DFT results

| Crystal | Symmetry | System | Functional | Remark | Result |
|---|---|---|---|---|---|
| CH₃F* dissociation to CH₃* + F* on Si-terminated PtSi(011) (cell axes ordered b < a < c) | - | - | r2SCAN+rVV10//rev-vdW-DF2 | not checked against measurements | energy change of the surface reaction, each species adsorbed on its own -3.73 eV |
| cyclo[CH(SiI₂)CHCHCHCH]/Mo₃Si(110) adsorption system (Si-terminated surface) | - | - | rev-vdW-DF2 | - | Bader charge on the adsorbate (net) -1.60 e; change in work function due to adsorption of one adsorbate per 1.35 nm² -0.09 eV; harmonic ν_max of the adsorbate 3014 cm⁻¹ |
| hydrolysis of the Si–N bond in the silicon nitride cluster model Si(NH₂)₂F-NHSiH₃ by water in aqueous solution | - | model with 2 extra explicit waters, reacting associatively in pure water | ωB97M-V/C-PCM//B3LYP-D4 | this method missed its lab check; ωB97M-V's Si-N barriers are far below those from measured etch rates | maximum Gibbs energy rise from the reactants or any minimum to a later transition state at 25 °C 69.2 kJ mol⁻¹; log10(k_Eyring/s⁻¹) per bond at 25 °C in pure water 0.7 |
| substrate-free HfO₂ film with a thickness of 2 cation layers, cut parallel to the (111) plane of the polar Pca21 crystal | - | c as the polar axis, uptake of 4 H₂O per surface plus transfer of 1 H⁺ from the positive to the negative surface, cell area 45 Å² | r2SCAN+rVV10 | not checked against measurements | polar displacement ratio u_mid/u_bulk (mid-film component along u_bulk) 103 %; mid-film cation–anion polar displacement (in-plane magnitude) 0.232 angstrom; polar displacement of cations relative to anions at the film center, toward the positive surface 0.184 angstrom |
| elemental rhodium (Rh) | No. 225 | Zr substituting for Rh at the (111) coherent twin boundary | DFT-r2SCAN | - | Bader charge on Zr at the site closest to the fault plane 1.71 e; shortest interatomic distance from Zr at the site adjacent to the fault plane (closest site) 2.719 angstrom; Bader charge of Zr far from the fault 1.72 e; shortest bond length of Zr in the bulk-like region away from the fault 2.71 angstrom; defect relaxation volume away from the fault, in the bulk-like region 6.2 Å³ |
| P21/c monoclinic phase of ZrO₂ with Si dopants occupying 6.25% of cation sites | - | coherent with the (001) plane of the polar phase at -2% biaxial strain, in its own most stable orientation, one SQS supercell (Zr₃₀Si₂O₆₄) | r2SCAN+rVV10 | the monoclinic phase is strongly distorted | average dynamical charge of Si, Born (transverse) 3.90 e; average dynamical charge of Zr, Born (transverse) 5.30 e; average dynamical charge of O, Born (transverse) -2.61 e |
| polar orthorhombic (Pca21) Hf0.5Zr0.5O2 with La on 6.25% of the cation sites and Ta on 6.25% of the cation sites | - | (001) film at -2% biaxial strain, one quasi-random Hf14Zr14La2Ta2O64 cell, single domain, axis 1 the long one and 3 along the polarization as counted from fluorite | DFT-r2SCAN | not checked against measurements | d33,f (clamped film, out-of-plane) -2.22 pm/V |
| bcc W Σ3(111)[1-10] symmetric tilt grain boundary with interstitial C | - | one C atom per 0.17 nm² of GB area, tension normal to the GB at 0 K, lateral lattice parameters fixed, 30-site bicrystal, minimum width 4.5 Å, GB spacing 14 Å | RPBE | not checked against measurements; a rearranged structure's, as it gave way in part first, so it may depend much on the loading steps; usually a few % past an instability | ideal tensile strength (ITS, max. normal stress) 43.4 GPa |
| amorphous gallium zinc oxide with an atomic Ga:Zn ratio of 1:5 | - | O atom (neighbours Zn at 1.89 Å (which has 3 O), Ga at 1.89 Å (3 O), Zn at 2.08 Å (4 O), Zn at 2.10 Å (4 O); 2.57 Å from the defect) at an O vacancy (charge +1; the missing O was bonded to 1 Ga and 2 Zn; nearest metals Ga at 1.8 Å, Zn at 1.9 Å, Zn at 2.6 Å, Zn at 2.8 Å and Zn at 2.9 Å) | DFT-r2SCAN | not checked against measurements; a learned potential made the glass; this form is never the stable one in HSE06 | Fermi contact coupling A_iso of ¹⁷O -61.0 MHz; oxygen-17 principal hyperfine parameter A of smallest magnitude -51.4 MHz; ¹⁷O hyperfine principal value (intermediate in magnitude) -51.9 MHz; ¹⁷O HFC tensor principal value of greatest magnitude -79.7 MHz |
| an extra Al atom in amorphous Na2Si2O5 | - | charge +3, mean over cells | PBEsol on r2SCAN geometries | not checked against measurements; a learned potential made the glass; a lower path may be missing | energy barrier to migrate 10 Å from the most stable site 3.40 eV |
| O at an interstitial site in amorphous In-Zn oxide (In:Zn = 1:3 at. ratio) | - | O_a–O_b peroxo species when q = 0, r(O_a–Zn) = 1.95 Å, r(O_a–In) = 2.21 Å, r(O_b–Zn) = 1.95, 2.06 Å | DFT-HSE06 | a learned potential made the glass; not checked against measurements, and a related check on crystals missed; a single hole may be bound too weakly; one site in one model; includes a lasting rearrangement of the glass | charge-state transition level (-1/0) under the CBM -0.48 eV; charge-state transition level (-2/-1) under the CBM 1.12 eV; charge-state transition level (-1/0) referenced to the VBM 2.55 eV; charge-state transition level (-2/-1) referenced to the VBM 0.95 eV |
| adsorbed CH₂CHCHC on Ir(211) | - | - | RPBE//rev-vdW-DF2 | the same calculation in rev-vdW-DF2 missed its lab check | formation energy referenced to gas-phase CH₄ and H₂ 4.12 eV |
| the gas-phase ligand exchange SiCl(CH3)3 + BH3 → SiHCl(CH3)2 + BH2CH3 | - | - | ωB97X-D3(BJ) | - | entropy of activation at 298 K with respect to the free reactants (singlet channel, 1 bar standard state) -152.3 J/(mol K); ZPE(TS) − ΣZPE(isolated reactants) for the singlet path 19.8 kJ mol⁻¹ |
| loss of O⁺ from gas-phase SeOCl₂⁺ leaving neutral SeCl₂ | - | - | ωB97M-V//ωB97X-D3(BJ) | not checked against measurements | dissociation energy D_0 6.59 eV |
| tantalum disilicide (TaSi₂) | No. 180 | - | PBEsol + non-self-consistent spin-orbit coupling on rescaled r2SCAN geometries | not checked against measurements | ballistic conductance per cross-sectional area of the bulk crystal for [11-20] transport at room temperature 0.372 ×10¹⁵ S/m² |
| the gas-phase dissociative ionization e⁻ + InMe2(Me-amd) → InMe2 + Me-amd⁺ (rearranged) + 2 e⁻ | - | Me-amd: N,N'-dimethylacetamidinato | ωB97M-V//ωB97X-D3(BJ) | not checked against measurements | 0 K thermochemical threshold energy 11.82 eV |